Computed values

| formula | space group | method | density of states within about 0.2 eV of the Fermi level [states/eV per atom] | mean Fermi velocity [10⁵ m/s] | Drude plasma energy (mean over directions) [eV] | Drude plasma energy (in the basal plane) [eV] | Drude plasma energy (along c) [eV] | resistivity times mean free path, ρλ (mean over directions) [10⁻¹⁶ Ω m²] |
|---|---|---|---|---|---|---|---|---|
| Ga1 Pt1 Rh2 | P4/mmm, tetragonal | r2SCAN | 0.737 | 4.373 | 5.719 | 5.476 | 6.175 | 8.055 |